Calculated properties

Crystal	Case	Method	Remark	Result
free-standing HfO2 slab (parent phase: polar orthorhombic Pca21, orientation: (011), cation layers: 8)	c as the polar axis, uptake of 4 H2O per surface in a 37 Å² cell	r²SCAN on r²SCAN+rVV10 geometries	not checked against measurements; includes the effect of the field from its faces' net charge	surface excess energy per unit area relative to the parent crystal and gaseous H2O at 0 K, averaged over both sides -0.319 J m⁻²; total energy referenced to the bulk monoclinic (P21/c) crystal and isolated H2O molecules at T = 0 K -30.7 meV per cation
a free-standing (101) film of 8 cation layers cut from polar orthorhombic (Pca21) Hf0.5Zr0.5O2	polar axis c, Hf and Zr in alternate planes, at -3% biaxial strain, bare, faces named by its polarization as cut	PBEsol on r²SCAN+rVV10 geometries	not checked against measurements; the film left that phase as it relaxed, and what it became depends on the search	surface excess energy per unit area, averaged over both sides and referenced to the equally strained crystal 1.742 J m⁻²; energy relative to the unstrained bulk monoclinic (P21/c) phase 594.9 meV per cation; vacuum-level shift on going from the negatively to the positively polarised face -0.16 eV